Calculated properties

compound  space group  method  result
RbZnAl2P3  P42/mmc  hybrid DFT (HSE06)  calculated least direct gap 1.31 eV
YHfO3F  Fd-3m, No. 227  r2SCANh  calculated least direct gap 5.66 eV; calculated band gap with spin-orbit coupling 5.63 eV; density 7.84 g/cm³; energy above competing phases 155 meV/atom
AgHgF3  R3c, No. 161  hybrid DFT (HSE06)  calculated least direct gap 1.65 eV
Li4YCl5  P63/mmc, No. 194  hybrid DFT (HSE06)  calculated least direct gap 1.62 eV
MgInAlTe4  I-4, No. 82  HSEsol  calculated least direct gap 2.36 eV; density 4.88 g/cm³; energy above competing phases -2 meV/atom
Mo3S4Br4  R3m  hybrid DFT (HSE06)  calculated least direct gap 2.24 eV
NaAgPdF6  P312, No. 149  hybrid DFT (HSE06)  calculated least direct gap 2.37 eV
CsHS  P4/nmm  hybrid DFT (HSE06)  calculated least direct gap 4.17 eV
cubic BaCl2  Fm-3m  hybrid DFT (HSE06)  calculated least direct gap 6.94 eV
Rb2Fe2O3F2  R32, No. 155  DFT (PBE)  calculated least direct gap 1.66 eV
Ni2GaOF5  I41md, No. 109  DFT (r2SCAN)  calculated least direct gap 1.85 eV
Al4HfO8  C2/m, No. 12  hybrid DFT (HSE06)  calculated least direct gap 5.57 eV; density 4.95 g/cm³; energy above competing phases 58 meV/atom